DFT results

Task: estimate the r2SCAN+SOC result for the (10-10) surface of HfZrSn [P-62m] (13.3 Å film).
Answer: near-Fermi-level density of states (DOS, window half-width ≈ 0.2 eV) 0.789 states/eV per atom

Task: estimate the HSEsol+SOC result for a (101)-cut slab of BaMg (thickness ~12 Å, Sr replacing the outermost Ba atoms).
Answer: work function φ 2.74 eV

Q: What does rev-vdW-DF2 give for Ge substituting for Mo in 2H-MoTe2 [P63/mmc] (1 in 8)?
A: The substitution energy is 3.06 eV.

Task: estimate the hybrid DFT (HSE06) result for tetragonal CrPd4Au4(100) [I4/mmm] (t_film = 8.4 Å) (remark: not the ground state).
Answer: net magnetization 0.44 Bohr magnetons per atom

Task: estimate the DFT (r2SCAN) result for the (110) surface of Y2NiZn [Fm-3m] (9.7 Å film).
Answer: theoretical Eg 0.00 eV

Q: What does MACE-MPA-0 (machine-learned potential) give for As substituting for Se (site 4 of 4) in NbMoS2Se2 [Pm] (1 in 8) (remark: doubtful: it includes the strain energy of another functional's geometry)?
A: The substitution energy is 1.34 eV.

Q: What does DFT-PBEsol give for a neutral indium antisite on the antimony site (site 6 of 6) in monoclinic InGaAl4Sb6 [Pm] (supercell size: 48 atoms, reference: pure elements) (remark: doubtful)?
A: The defect formation enthalpy ΔHf is 1.50 eV.

Task: estimate the revTPSS result for pyrite-type magnesium ditelluride(110) [Pa-3] (t_film = 12.4 Å).
Answer: theoretical Eg 1.12 eV

Task: estimate the DFT (r2SCAN) result for tetragonal Ti2Al3(110) [P4/m] (t_film = 13.3 Å).
Answer: E_surf 2.36 J/m^2

Task: estimate the DFT-PBEsol result for a neutral Ca-on-Pb antisite in CaPb3 [Pm-3m] (32-atom cell, Ca-rich).
Answer: defect formation enthalpy ΔHf -0.79 eV

Task: estimate the HISS result for a neutral aluminum antisite on the tungsten site in tetragonal Ti2WAl [P4/mmm] (calculated in a cell of 32 atoms).
Answer: near-Fermi-level density of states (DOS, window half-width ≈ 0.4 eV) 0.386 states/eV per atom

Task: estimate the vdW-DF-cx result for Cd4Zn4SeO7 [R3m] (far pair).
Answer: theoretical energy of the lowest unoccupied state relative to the highest occupied state 0.000 eV

Q: What does DFT (LDA) give for monoclinic Y2GeO5 (yttrium oxyorthogermanate) [C2/c] (remark: doubtful: it includes the strain energy of another functional's geometry)?
A: The formation enthalpy is -3.25 eV per atom.

Task: estimate the DFT (r2SCAN) result for a neutral bromine monovacancy in monoclinic H4MnO2Br2 [C2/m] (supercell size: 36 atoms, reference: pure elements) (remark: not the ground state; doubtful: it includes the strain energy of another functional's geometry).
Answer: defect formation enthalpy ΔHf 4.24 eV

Q: What does hybrid DFT (HSE06) give for tetragonal Fe7Co(100) [I4/mmm] (t_film = 7.9 Å) (remark: doubtful: it includes the strain energy of another functional's geometry)?
A: The E_surf is 2.25 J/m^2.

Q: What does HISS give for orthorhombic SrCrMn2F8(010) [Cmmm] (t_film = 11.1 Å) (remark: not the ground state)?
A: The maximum local spin moment is 4.484 μ_B.